compound, system, method, remark, result
elementary step cyclo[CH(O)CHCHCHCH]* → cyclo[CCHCH(O)CHCH]* + H* on the Mo(321) surface, -, optB88-vdW//rev-vdW-DF2, the same calculation in rev-vdW-DF2 missed its lab check, activation barrier relative to the adsorbed reactant 0.91 eV
reaction Ru(chd)(CO)* → Ru(chd)* + CO* on Ru(10-11), "chd: 1,3-cyclohexadiene", optB88-vdW//rev-vdW-DF2, "the same calculation in rev-vdW-DF2 missed its lab check; the barrier may be far too high, as the path may not begin at the reactant's lowest pose", activation barrier relative to the adsorbed reactant 0.58 eV
the reaction RhCl(CO)2* → RhCl(CO)* + CO* on Rh(111) precovered with 4.0 NH per nm², 1.01 nm² cell, RPBE//rev-vdW-DF2, "the barrier may be too high, as the path starts above the reactants' lowest state; the layer rearranges into a higher form than its reference, and a lower one may exist; the saddle is mainly another motion than the bond's breaking", "activation barrier relative to the adsorbed reactant 0.45 eV; apparent activation barrier, referenced to the gas-phase reactant -1.26 eV; change in apparent activation energy relative to the clean surface, both measured from the gas phase 0.40 eV"